Calculations on reidite-type hafnium(IV) silicate (001) (7.9 Å thick) with RPBE (remark: doubtful: it includes the strain energy of another functional's geometry) yield a γ<sub>surf</sub> of 0.78 J m⁻².
Calculations on InGa<sub>2</sub>Sb<sub>2</sub>Bi (11-20) (P3m1) (6.7 Å thick) with GGA-PBE (remark: doubtful: it includes the strain energy of another functional's geometry) yield a γ<sub>surf</sub> of 0.38 J m⁻².
Calculations on the (110) surface of B2 CoFe (Pm-3m) (4.0 Å film) with GGA-PBE (remark: doubtful: it includes the strain energy of another functional's geometry) yield a γ<sub>surf</sub> of 2.61 J m⁻².
Calculations on the (001) surface of altaite (lead monotelluride) (19.3 Å thick) with r2SCAN meta-GGA (remark: doubtful: it includes the strain energy of another functional's geometry) yield a γ<sub>surf</sub> of 0.20 J m⁻².
Calculations on the (100) surface of umangite (Cu<sub>3</sub>Se<sub>2</sub>) (9.6 Å thick) with SevenNet-0 (machine-learned potential) yield a γ<sub>surf</sub> of 0.78 J m⁻².
With r2SCAN meta-GGA, we obtain for the (110) surface of zircon-type LuVO4 (I41/amd) (9.9 Å film) (remark: doubtful: it includes the strain energy of another functional's geometry) a γ<sub>surf</sub> of 0.94 J m⁻².
With vdW-DF-cx, we obtain for the (10-10) surface of Li5Bi (R32) (9.1 Å film) (remark: doubtful: it includes the strain energy of another functional's geometry) a γ<sub>surf</sub> of 0.47 J m⁻².
With DFT-LDA, we obtain for AuSn<sub>3</sub> (110) (P4/mmm) (6.3 Å thick) (remark: doubtful: it includes the strain energy of another functional's geometry) a γ<sub>surf</sub> of 0.62 J m⁻².
Calculations on InAlAsSb (11-20) (P3m1) (6.4 Å thick) with DFT-LDA yield a γ<sub>surf</sub> of 0.53 J m⁻².
With DFT-LDA, we obtain for Zr<sub>2</sub>O<sub>2</sub>STe (100) (P2<sub>1</sub>) (5.8 Å thick) a γ<sub>surf</sub> of 1.00 J m⁻².
Calculations on the (0001) surface of scandium sesquioxide (Sc<sub>2</sub>O<sub>3</sub>) (P-3m1) (16.6 Å thick) with GGA-PBE (remark: doubtful: it includes the strain energy of another functional's geometry) yield a γ<sub>surf</sub> of 0.31 J m⁻².
Calculations on MgZn<sub>4</sub>S<sub>5</sub> (11-20) (R3m) (5.8 Å thick) with GGA-PBE yield a γ<sub>surf</sub> of 0.45 J m⁻².